Calculated properties

orthorhombic dicalcium stannide, substitutional yttrium impurity at the calcium site (4-fold site), 1 in 16; DFT (PBE); cell length a: 7.671 angstrom; b-axis lattice constant: 5.163 angstrom; c: 9.597 angstrom; mean dopant–neighbour distance over the 4 closest atoms: 3.122 angstrom; relative change in mean atomic volume: -1.170 %
HfZrN2 [P4/mmm, No. 123], substitutional tantalum impurity at the hafnium site, 1 in 8; DFT (PBE); cell length a: 3.223 angstrom; c: 4.557 angstrom; mean dopant–neighbour distance over the 6 closest atoms: 2.294 angstrom; relative change in mean atomic volume: -0.523 %
InGaBi2 [P-4m2, No. 115]; DFT-LDA; cell length a: 4.754 angstrom; c: 4.740 angstrom
SnGe4STe4 [Cm, No. 8]; DFT (PBE); cell length a: 7.288 angstrom; b-axis lattice constant: 4.208 angstrom; c: 18.26 angstrom
tetragonal perovskite SRO [I4/mcm, No. 140]; DFT (PBE); cell length a: 5.559 angstrom; c: 8.046 angstrom; crystal density: 6.322 g/cm3; mean nearest-neighbour distance: 2.116 angstrom; average nearest-neighbor distance around Ru (CN = 6): 2.004 angstrom [measured: SrRuO3 (orthorhombic, Pnma): density 6.484 g/cm³]
1T-titanium diselenide, substitutional arsenic impurity at the selenium site, 5.56% As; r²SCAN+D3(BJ); cell length a: 3.540 angstrom; c: 5.940 angstrom; mean dopant–neighbour distance over the 3 closest atoms: 2.523 angstrom; relative change in mean atomic volume: -1.247 %
ScGaN2 [P3m1, No. 156]; DFT (PBEsol); cell length a: 3.359 angstrom; c: 5.221 angstrom; crystal density: 4.646 g/cm3; mean nearest-neighbour distance: 1.984 angstrom; shortest interatomic distance: 1.945 angstrom
orthorhombic platinum silicide [Pnma, No. 62], substitutional antimony impurity at the silicon site, 25% Sb; DFT (PBEsol); cell length a: 5.953 angstrom; b-axis lattice constant: 3.671 angstrom; c: 5.984 angstrom; mean dopant–neighbour distance over the 8 closest atoms: 2.813 angstrom; relative change in mean atomic volume: 9.732 %